Compound & Symmetry & Theory & Shear modulus (VRH average) [GPa] & Hill Young's modulus E_H [GPa] & VRH Poisson's ratio \\
\hline
Ta2W3Mo2 & Fmm2 & PET-OMat-S (machine-learned potential) & 96.36 & 256.2 & 0.329 \\
Nb3AsP2 & Imm2 & SevenNet-l3i5 (machine-learned potential) & 93.45 & 237.8 & 0.272 \\